Simulation summary

Within r²SCAN, Co2Mn10S7 (P-4m2) is found to have a crystallographic density Dx of 4.19 g/cc, a decomposition energy ΔEd (compound minus competing phases) of 122 meV atom⁻¹, a cohesion energy of 4.05 eV per atom and a DOS(EF) of 0.02 per eV per atom.

Within r2SCAN+rVV10, BiInO3 (R3c) is found to have a crystallographic density Dx of 8.67 g/cc, a decomposition energy ΔEd (compound minus competing phases) of 26 meV atom⁻¹ and a cohesion energy of 4.35 eV per atom.

Li2ScAlS4 (C2) was studied in r²SCAN, where its crystallographic density Dx equals 2.54 g/cc, its decomposition energy ΔEd (compound minus competing phases) equals 110 meV atom⁻¹ and its cohesion energy equals 4.46 eV per atom.

CaAg5Cd (I-4m2) was studied in GGA-PBEsol, where its crystallographic density Dx equals 8.47 g/cc, its decomposition energy ΔEd (compound minus competing phases) equals 6 meV atom⁻¹ and its DOS(EF) equals 0.30 per eV per atom.

Within r²SCAN, cubic Nb3Sn is found to have a crystallographic density Dx of 8.84 g/cc, a decomposition energy ΔEd (compound minus competing phases) of -69 meV atom⁻¹, a cohesion energy of 5.87 eV per atom and a DOS(EF) of 1.38 per eV per atom. In the lab, it shows a density of 8.92 g/cm³.

perovskite CuSeO3 (Pnma) was studied in r2SCAN+U, where its crystallographic density Dx equals 5.40 g/cc and its decomposition energy ΔEd (compound minus competing phases) equals 17 meV atom⁻¹.

Within r²SCAN, CaBi3Ge3As5O24 (P3) is found to have a crystallographic density Dx of 6.41 g/cc, a decomposition energy ΔEd (compound minus competing phases) of 20 meV atom⁻¹ and a cohesion energy of 4.50 eV per atom.

SmLu3Al2O9 (P2_1/c) was studied in r²SCAN, where its crystallographic density Dx equals 7.28 g/cc and its decomposition energy ΔEd (compound minus competing phases) equals 42 meV atom⁻¹.

Within r²SCAN, Sr2InIrO6 (C2/m) is found to have a crystallographic density Dx of 7.31 g/cc, a decomposition energy ΔEd (compound minus competing phases) of 11 meV atom⁻¹ and a cohesion energy of 5.09 eV per atom.

CaIn2O4 (Fd-3m) was studied in r²SCAN, where its crystallographic density Dx equals 5.55 g/cc, its decomposition energy ΔEd (compound minus competing phases) equals 16 meV atom⁻¹ and its cohesion energy equals 4.85 eV per atom.

Ag2NOF7 (P2_1) was studied in r2SCAN+rVV10, where its crystallographic density Dx equals 4.34 g/cc, its decomposition energy ΔEd (compound minus competing phases) equals 6 meV atom⁻¹ and its cohesion energy equals 2.85 eV per atom.

Within r²SCAN, In3O3(BO3) (P6_3/m) is found to have a crystallographic density Dx of 5.83 g/cc, a decomposition energy ΔEd (compound minus competing phases) of 107 meV atom⁻¹ and a cohesion energy of 4.98 eV per atom.

Within r²SCAN, FePtSb2Te2 (P2_1) is found to have a crystallographic density Dx of 9.54 g/cc and a cohesion energy of 3.57 eV per atom.

Within r²SCAN, TlTaO3 (P4_12_12) is found to have a crystallographic density Dx of 9.53 g/cc, a decomposition energy ΔEd (compound minus competing phases) of -59 meV atom⁻¹ and a cohesion energy of 6.19 eV per atom.

Within r²SCAN, Ta2WRe (P4/nmm) is found to have a crystallographic density Dx of 18.43 g/cc, a decomposition energy ΔEd (compound minus competing phases) of -5 meV atom⁻¹, a cohesion energy of 8.13 eV per atom and a DOS(EF) of 0.28 per eV per atom.

Within GGA-PBEsol, CuSbTeSe (R3m) is found to have a crystallographic density Dx of 6.28 g/cc and a decomposition energy ΔEd (compound minus competing phases) of 61 meV atom⁻¹.